DFT results

beta-gallium oxide, Mn_{Ga} defect, Ga octahedral site, charge state 0, 4 unpaired spins, orientationally averaged / HSE06 (partly with r²SCAN force constants) + T-matrix and Boltzmann transport (remark: the same calculation in r2SCAN missed its lab check; leaves out scattering by the defect's spin or reorientation) / defect concentration giving ΔκL/κL,0 = −10% at 300 K 2.6e+20 cm⁻³
zinc-blende silicon carbide, Mg_{C} defect, neutral, Mg relaxed off-center, resembling a vacancy-interstitial pair / r²SCAN + T-matrix and Boltzmann transport (remark: this method missed its lab check; may not be converged in the phonon mesh) / defect concentration giving ΔκL/κL,0 = −10% at 300 K 2.2e+18 cm⁻³ / defect concentration giving ΔκL/κL,0 = −50% at 300 K 3.9e+19 cm⁻³
zinc-blende gallium phosphide, Cr_{Ga} defect, q = -1, 2S = 4, no scattering by free electrons or holes / HSE06 (partly with r²SCAN force constants) + T-matrix and Boltzmann transport (remark: the same calculation in r2SCAN missed its lab check on dopants that give free carriers; the defect's scattering is probably a little low; leaves out scattering by the defect's spin or reorientation; rough, as its electronic state depends on the k-points) / defect concentration giving ΔκL/κL,0 = −10% at 300 K 7.2e+17 cm⁻³ / defect concentration giving ΔκL/κL,0 = −50% at 300 K 1.5e+19 cm⁻³
bixbyite indium oxide in Ia-3, As_{O} defect, net charge +3, off-centre As in the optimised geometry, akin to an interstitial with an adjacent vacancy, scattering by mobile carriers omitted / HSE06 (partly with r²SCAN force constants) + T-matrix and Boltzmann transport (remark: the same calculation in r2SCAN missed its lab check on dopants that give free carriers; the defect's scattering is probably a little low) / defect concentration giving ΔκL/κL,0 = −10% at 300 K 7.8e+18 cm⁻³ / defect concentration giving ΔκL/κL,0 = −50% at 300 K 1.5e+20 cm⁻³
AlSb in F-43m, Na on Al's site, charge -2, no free-carrier scattering / PBEsol (partly with r²SCAN force constants) + T-matrix and Boltzmann transport (remark: the same calculation in r2SCAN missed its lab check on dopants that give free carriers; the defect's scattering is probably a little low; rough, as an atom is too loosely held to be harmonic) / defect concentration giving ΔκL/κL,0 = −10% at 300 K 1.2e+18 cm⁻³ / defect concentration giving ΔκL/κL,0 = −50% at 300 K 3e+19 cm⁻³
diamond-cubic germanium, Te_{Ge} defect, charge state q = 0 / r²SCAN + T-matrix and Boltzmann transport (remark: this method missed its lab check; sensitive to a small gap between the defect's levels) / defect concentration giving ΔκL/κL,0 = −10% at 300 K 1.1e+19 cm⁻³ / defect concentration giving ΔκL/κL,0 = −50% at 300 K 2e+20 cm⁻³
ZnInGaO4 in R3m, vacancy on O's site, ordered model, (1 Ga + 3 Zn)-coordinated O site, neutral, averaged over directions / r²SCAN + T-matrix and Boltzmann transport (remark: this method missed its lab check; the real, disordered material conducts heat much less well; a lower structure may have been missed; this charge state may not be the stable one) / defect concentration giving ΔκL/κL,0 = −10% at 300 K 3.3e+19 cm⁻³ / defect concentration giving ΔκL/κL,0 = −50% at 300 K 8.3e+20 cm⁻³
cubic indium arsenide in F-43m, Ni_{In} defect, neutral defect with 3 unpaired electrons / PBEsol (partly with r²SCAN force constants) + T-matrix and Boltzmann transport (remark: the same calculation in r2SCAN missed its lab check; leaves out scattering by the defect's spin or reorientation; the change in the bonds probably reaches beyond the atoms calculated; from a small supercell, whose images affect the defect strongly; the host's gap nearly or wholly closes in this functional; sensitive to a small gap between the defect's levels) / defect concentration giving ΔκL/κL,0 = −10% at 300 K 1.6e+19 cm⁻³ / defect concentration giving ΔκL/κL,0 = −50% at 300 K 2.5e+20 cm⁻³